First-principles data

* hexagonal LaPt4Ag (P-6m2): r2SCAN density 14.95 g/cm³, mean NN distance 2.783 Å, lattice parameter a 5.418 Å, cell parameter along the c axis 4.489 Å, average distance from the Ag site to its 6 nearest neighbors 2.739 Å